Computed values

The point defect As_Sn in cubic Ca₂Sn (1-in-8 replacement) was studied in WC (remark: doubtful: the moment doesn't fit the electron count, so bands are partly filled on this k-mesh), where its net spin magnetic moment per cell equals 0.693 μB and its highest spin moment of any atom equals 0.007 μB.